DFT results

Within DD-RSH-CAM, YInF4 (C2/c) is found to have a computed minimum direct energy gap of 4.968 eV. scheelite LuVO4 was studied in optPBE-vdW, where its computed minimum direct energy gap equals 2.451 eV. Experiment gives LuVO4 (I41/amd) a band gap of 3.8 eV (single crystal). Within HSE06 hybrid DFT, CsHS (P21/m) is found to have a computed minimum direct energy gap of 4.239 eV. Within DFT-LDA, BaCu2S2 (I41/amd) is found to have a computed minimum direct energy gap of 1.462 eV. In the lab, BaCu2S2 (α, Pnma) shows a band gap of 2.3 eV. BaScSiF (P4/nmm) ((100)-plane biaxial strain: +1.5%) was studied in optB88-vdW, where its computed minimum direct energy gap equals 0.535 eV. GaAlS3 (R3c) was studied in MS-PBEl, where its computed minimum direct energy gap equals 2.058 eV. InGaB3P5 (Cm) (same cell size and shape as InGaB3As5) was studied in HSE06 hybrid DFT, where its computed minimum direct energy gap equals 1.395 eV. Within r2SCAN meta-GGA, NaNCO (R3m) is found to have a computed minimum direct energy gap of 5.183 eV. gamma-Mg2GeO4 ((001)-plane biaxial strain: +2%) was studied in DFT-LDA, where its computed minimum direct energy gap equals 3.271 eV. In the lab, Mg2GeO4 (spinel, Fd-3m) shows an optical gap of 5.1 eV (film, spectroscopic ellipsometry). BaMgO2 (P4/nmm) was studied in SCAN0, where its computed minimum direct energy gap equals 5.351 eV. Ca2VAsO7 (Cm) was studied in HSE06 hybrid DFT, where its computed minimum direct energy gap equals 5.394 eV. Within GGA-PBEsol, Au2AsPO8 (C2) (+2.4% uniaxial strain along [010]) (remark: doubtful: two programs disagree under PBEsol) is found to have a computed minimum direct energy gap of 1.910 eV. K2PbSe2O8 (R-3m) ((11-20)-plane biaxial strain: -1.6%) was studied in HSE06 hybrid DFT, where its computed minimum direct energy gap equals 5.699 eV. CsKAgSb (P21/m) ((001)-plane biaxial strain: -1.2%) was studied in DD-r2SCANH, where its computed minimum direct energy gap equals 2.100 eV. Ga4P3As (R3m) was studied in HSEsol+SOC, where its computed minimum direct energy gap equals 1.953 eV. Within HSE06 hybrid DFT, KRb3Sr4Bi4 (I4mm) ((001)-plane biaxial strain: +1.2%) is found to have a computed minimum direct energy gap of 1.239 eV, a total energy per atom referenced to zero strain of 0.891 meV atom⁻¹ and a mean in-plane stress σ∥ (positive = tensile) of 0.243 GPa.